1. AlGa4InN6 (P3m1, No. 156): SevenNet-l3i5 (machine-learned potential) bulk modulus K 163 GPa
2. ZnSiCl6 (R-3, No. 148): PET-MAD-S 1.6 (machine-learned potential) cell volume per atom 20.4 Å³/atom
3. MoWAl (Imm2, No. 44): DFT (PBE) a-axis length 2.700 Å, b-axis length 4.281 Å, lattice constant c 8.166 Å, calculated density 10.79 g/cm3, ⟨dNN⟩ 2.679 Å, minimum first-shell coordination distance d_min of Mo 2.668 Å
4. NiPdGe2 (Pmn21, No. 31), sheared by +1.8% between the [100] and [001] axes: PET-OMat-S (machine-learned potential) strain energy 0.870 meV atom⁻¹, tangential stress 1.020 GPa
5. ordered Si0.75Ge0.25O2 (R-3, No. 148), -1.5% (0001) biaxial strain: DFT (PBEsol) (remark: doubtful) reciprocal of the direction-averaged inverse hole effective mass 1.321 m_0
6. Ba2TiPbO6 (Fm-3m): optB88-vdW cell volume per atom 14.7 Å³/atom
7. Cd5S3SeTe (Imm2, No. 44), under 2 GPa: HSE06+D3(BJ) theoretical E_gap 1.43 eV
8. Ni2MnSi (Fm-3m, No. 225): DFT (PBEsol) spin polarization near EF -26.89 %, maximum site-projected spin moment 3.206 Bohr magnetons
9. simple cubic antimony, under 1 GPa: WC+SOC DOS near EF (about ±0.2 eV) 0.472 states/eV per atom, Fermi velocity averaged over the Fermi surface 15.62 10⁵ m/s
10. ordered Hf0.25Ti0.75O2 (C2/m, No. 12), +1.5% (100) biaxial strain: GFN1-xTB (tight binding) strain energy 3.257 meV atom⁻¹, avg. in-plane stress (+ = tension) 3.584 GPa
11. ScAl3O6 (R3): MACE-MPA-0 (machine-learned potential) cell volume per atom 9.4 Å³/atom
12. SbAlP2 (P-4m2, No. 115): r2SCAN+D3(BJ) cell volume per atom 24.4 Å³/atom